Computed values

Compound; Symmetry; Case; Functional; Remark; Total spin population on the Ga atoms [electrons]; Total spin population on the N atoms [electrons]; Total spin population on the Sc atoms [electrons]
wurtzite GaN; P63mc; Sc on Ga's site next to a vacancy of N, charge -1, spin 1, about Cs symmetry; HSE; the ground state is unsure; 0.94; 0.58; 0.48